Calculated properties

Ru4GeSi3 (R3) was studied in PET-OMat-S (machine-learned potential), where its ΔEf equals -0.5 eV per atom.